Q: What does r²SCAN+U give for γ-WO3?
A: The net magnetic moment is 0.00 μB/atom.

Task: estimate the r2SCAN result for MgNb4O10 (P1, No. 1).
Answer: net magnetic moment 0.00 μB/atom

Task: estimate the r2SCAN result for Ti5N4 (I4/m, No. 87) (remark: the magnetic order is undecided).
Answer: net magnetic moment 0.00 μB/atom

Task: estimate the HSE06 result for Ag2HgSiSe3S (Cm, No. 8).
Answer: net magnetic moment 0.00 μB/atom

Q: What does r2SCAN give for Nb3Pd (Cmmm)?
A: The net magnetic moment is 0.00 μB/atom.

Task: estimate the rev-vdW-DF2 result for Th2Ru2Pb (Cmmm, No. 65).
Answer: net magnetic moment 0.00 μB/atom

Task: estimate the PBEsol result for Co2Ni3 (I4/mmm, No. 139).
Answer: net magnetic moment 1.05 μB/atom

Task: estimate the r²SCAN+rVV10 result for BiSc3Te3 (P2_1/m, No. 11).
Answer: net magnetic moment 0.00 μB/atom

Task: estimate the r2SCAN result for Ho2CdTe4 (Fd-3m) (remark: 4f moments left out).
Answer: net magnetic moment 0.00 μB/atom

Q: What does r2SCAN give for HgZn3O4 (Pmn21)?
A: The net magnetic moment is 0.00 μB/atom.

Task: estimate the r2SCAN result for Al2CS (R-3m, No. 166).
Answer: net magnetic moment 0.00 μB/atom

Task: estimate the r²SCAN+U result for Li2Cu5Si4O14 (P-1, No. 2).
Answer: net magnetic moment 0.00 μB/atom

Q: What does r2SCAN give for HgCr2O4 (Fd-3m) (remark: the magnetic order is undecided)?
A: The net magnetic moment is 0.86 μB/atom.

Q: What does r2SCAN give for Sc3Ir4Al (Pmmm)?
A: The net magnetic moment is 0.00 μB/atom.

Q: What does r2SCAN give for Pd3Te2 (R32)?
A: The net magnetic moment is 0.00 μB/atom.

Task: estimate the rev-vdW-DF2 result for MgZn2N2 (P-3m1).
Answer: net magnetic moment 0.00 μB/atom

Q: What does r²SCAN+rVV10 give for dugganite-type Pb3Zn3V2TeO14?
A: The net magnetic moment is 0.00 μB/atom.

Task: estimate the r2SCAN result for Sr3Rh2O7 (I4/mmm, No. 139) (remark: the magnetic order is undecided).
Answer: net magnetic moment 0.18 μB/atom

Q: What does PBEsol give for YGe3 (Cmcm)?
A: The net magnetic moment is 0.00 μB/atom.

Q: What does r²SCAN+U give for Li2WO4 (Fd-3m)?
A: The net magnetic moment is 0.00 μB/atom.

Q: What does r²SCAN+rVV10 give for ordered Cd0.5Zn0.5S (Pmn2_1, No. 31)?
A: The net magnetic moment is 0.00 μB/atom.

Task: estimate the r²SCAN+rVV10 result for Tl2Hg3Se4 (C2/c).
Answer: net magnetic moment 0.00 μB/atom

Task: estimate the r²SCAN+rVV10 result for In3GaAs4 (P-43m).
Answer: net magnetic moment 0.00 μB/atom

Q: What does r2SCAN give for Zr3BeN (Cmcm, No. 63)?
A: The net magnetic moment is 0.00 μB/atom.

Q: What does vdW-DF-cx give for I-Cu2WSe4?
A: The net magnetic moment is 0.00 μB/atom.

Q: What does r²SCAN+rVV10 give for MgGa2Se2S2 (R-3m)?
A: The net magnetic moment is 0.00 μB/atom.

Task: estimate the r²SCAN+U result for ZnNiO2 (R-3m, No. 166).
Answer: net magnetic moment 0.00 μB/atom

Q: What does r2SCAN give for Ca2LaRuO6 (Pc)?
A: The net magnetic moment is 0.00 μB/atom.

Q: What does LDA give for LaSbTe (P4/nmm, No. 129)?
A: The net magnetic moment is 0.00 μB/atom.

Q: What does PBEsol give for Pd3Zn5 (P4/mmm)?
A: The net magnetic moment is 0.00 μB/atom.

Task: estimate the r2SCAN result for Fe14CoAl (Cmmm, No. 65).
Answer: net magnetic moment 2.39 μB/atom

Task: estimate the r2SCAN result for Rh6Zn5Ga (C2/m, No. 12).
Answer: net magnetic moment 0.00 μB/atom